Calculated properties

Calculations on a Zr atom (in C6H16N2Zr; bonded to 2 N, and to 3 O of the surface) of the adsorbed product of the step O-H* + O-Zr(NEtMe)3* → (O)2Zr(NEtMe)2* + HNEtMe (earlier: Zr(NEtMe)4 binds at O-H and loses NEtMe as HNEtMe) on hydroxylated (0001) surface of hexagonal La2O3 with 10.0 OH groups per nm² (adsorbed at an areal density of 0.83/nm²) with HSE06 ΔSCF on r2SCAN+rVV10 geometries (remark: not checked against measurements; one of several forms of this termination; the surface is metastable, as it has a lower form; the product may have lower forms; a little less sure, as it converged slowly; less sure for a transition metal in a compound) yield a core-level Zr 3d5/2 binding-energy shift (relative to Zr bonded to 4 N in gaseous Zr(NEtMe)4) of -1.47 eV.
With r2SCAN+rVV10, we obtain for rutile GeO2 with 5.6 substitutions per nm² (2 Cl for one O) on its originally clean (110) facet (in-plane supercell area: 1.07 nm2) (remark: a rebuilt layer, which a real surface needn't reach; sensitive to the slab's thickness) a shift of the vacuum level from the unmodified surface (against the potential deep in the slab) of -0.72 eV.
With r2SCAN+rVV10//rev-vdW-DF2, we obtain for solid Ni(tmeda)(acac)2 (molecular crystal, space group Pc, 2 formula units per primitive cell) (remark: the same calculation in rev-vdW-DF2 missed its lab check on differences between like compounds) a sublimation enthalpy at 298 K of 123.3 kJ/mol.
With PBEsol ΔSCF on r2SCAN+rVV10 geometries, we obtain for a C atom (in C12H21O5Ti; bonded to 3 H and O; one of 2 alike) of the adsorbed product of the step O-Ti(C5Me5)(OMe)2* + O3 → O-Ti(OMe)2(C5Me5O3)* (earlier: Ti(C5Me5)(OMe)3 binds at O-H and loses OMe as MeOH) on α-cristobalite SiO2(101) surface with 4.9 single silanol groups per nm² (adsorbed at an areal density of 0.61/nm²) (remark: its lab check passed, but had no case like this; the product may have lower forms) a core-level C 1s binding energy (from the vacuum level of the adsorbate-free surface, calibrated to one measured line) of 291.75 eV.
With r2SCAN with semicore states, we obtain for a Ga atom (bonded to 4 O at 1.82 to 2.00 Å) in amorphous In-Ga-Zn-O (In:Ga:Zn = 3:1:1) (pristine, quenched model 5) (remark: such values missed their lab check; a learned potential made the glass) a quadrupole coupling C_Q of ⁷¹Ga of 26.2 MHz.
With DFT-r2SCAN, we obtain for a Zn dopant on an Al site next to a Si dopant on an Al site (Zn_Al–Si_Al) in w-AlN (charge +1, C1 symmetry, atom: the defect's Si, with 4 N as neighbours) an on-site force constant (stiffest axis, with all other atoms held) of 34.0 eV/Å², an on-site force constant (middle axis, with all other atoms held) of 30.9 eV/Å² and an on-site force constant (softest axis, with all other atoms held) of 29.4 eV/Å².
Calculations on an O atom (of a hydroxyl; neighbours Ga at 1.88 Å (which has 4 O), Ga at 1.88 Å (4 O); H at 1.015 Å; 1.01 Å from the defect) at interstitial H (charge +1; as a hydroxyl; nearest metals Ga at 2.4 Å, Ga at 2.6 Å, Zn at 2.6 Å, Ga at 2.6 Å and Zn at 3.2 Å) in amorphous Ga-Zn oxide (Ga:Zn = 2:1) with HSE06 ΔSCF on r2SCAN geometries (remark: a learned potential made the glass; without the cell's charged background, about 0.2 eV higher per unit of positive charge) yield a core-level O 1s binding-energy shift (relative to its element's mean in the defect-free film) of 1.49 eV.
With PBEsol + Kubo-Greenwood, we obtain for Ru60Al15N25 with an amorphous structure (prepared by melt quenching, static atoms) (remark: the same calculation in r2SCAN missed its lab check on glasses; its elements have begun to separate, so it may depend on the cell's size; a learned potential made the glass) a residual resistivity of 163 μΩ cm.
With r2SCAN with HSE06 band edges, we obtain for an Ag dopant on a Zr site (Ag_Zr) in HfZrO4 (No. 4) (alloy with an ordered atomic arrangement) (remark: such peaks were too low in GaN) an emission peak if radiative (hole capture at charge -3) of 2.06 eV.
Calculations on the etch step (*O)2(*SiCl)SiCl + Cl(g) → (*O)(*SiCl)SiCl2 + *O• (Cl• breaking the Si-O back bond, from the Si side; O inserted in two of its back bonds) on Si(100)-(2×1):Cl with one Cl on each dimer atom (in-plane supercell area: 1.18 nm2) with RPBE//r2SCAN+rVV10 (remark: not checked against measurements; other bonds change too; without the halogen atom's spin-orbit coupling) yield a reaction energy (from the separated reactants to the product) of -1.35 eV.
Calculations on a Zn atom (bonded to 4 O; 3.61 Å from the defect) at an O vacancy holding two H (charge 0; as two H on metals; the missing O was bonded to 2 Ga and 1 Zn; nearest metals Ga at 1.8 Å, Ga at 2.4 Å, Zn at 2.6 Å, Ga at 3.0 Å and Ga at 3.6 Å) in amorphous In-Ga-Zn-O (In:Ga:Zn = 1:4:1) with HSE06 on r2SCAN geometries (remark: such values missed their lab check; a learned potential made the glass; includes a lasting rearrangement of the glass) yield a quadrupole coupling C_Q of ⁶⁷Zn of -22.3 MHz.
Calculations on the bond-breaking step Si(CH3)3* → Si(CH3)2* + CH3* on η2-CuAl(001) (b < c < a) terminated in Al/Cu with rev-vdW-DF2 (remark: this method missed its lab check) yield an activation barrier from the adsorbed reactant of 0.86 eV.
With LAK on r2SCAN geometries, we obtain for an O atom (bonded to 2 In and 2 Zn at 2.00 to 2.22 Å) (the higher in coupling of 2 such) in amorphous indium-zinc oxide (1:2 In:Zn) (pristine, quenched model 7) (remark: such values missed their lab check; a learned potential made the glass) a quadrupole coupling C_Q of ¹⁷O of 2.47 MHz.
With rev-vdW-DF2, we obtain for an ordered monolayer of the phosphonic acid C11H25O3P (R-PO(OH)2 → RPO3H* + ½ H2, R = undecyl) on pristine (110) facet of Ta (molecules packed at 5.21 per nm², 2 to a cell) a number of gauche bonds in the tails of 0 per cell, a mean number of bonds to the surface of 3 per molecule and a mean bond length from the molecule's O to the surface's Ta of 2.27 Å.
Calculations on an Au interstitial defect (Au_i) in rhombohedral LaAlO3 with DD-RSH-CAM (remark: a lower state may be missing; the guest may have taken a host atom's site; not converged with the cell's size; spin-orbit coupling matters here, and is left out; less sure for a partly filled d or f shell; r2SCAN misplaces the host's 4f levels; the host's gap may be too wide; this method missed its lab check) yield a transition level above valence band (+1/-1) of 4.68 eV and a transition level below conduction band (+1/-1) of 1.74 eV.
With DFT-r2SCAN, we obtain for I migration by the interstitial mechanism in TiSi2 (Cmcm) (at rest I takes a site of Si and pushes that atom out) (remark: not checked against measurements; the lowest interstitial has a host atom off its site, which may take a high barrier to reach; the small cell strains the interstitial, raising its energy; the small cell strains the saddle, raising its energy; a lower path may have been missed; reaching this path from the most stable site may cost more) a migration barrier for diffusion in three dimensions (without zero-point energy) of 3.32 eV and a migration barrier for diffusion in three dimensions (with zero-point energy) of 3.32 eV.